First-principles data

Li-doped ZnTe (10^20.6 cm⁻³) grown at 1000 °C with an anion share of 1 was studied in HSE (33% exact exchange) defect and phase energies in mass action, where its solid solubility as log10(atoms/cm³) equals 20.47 and its dopant supersaturation equals 0.0204 eV.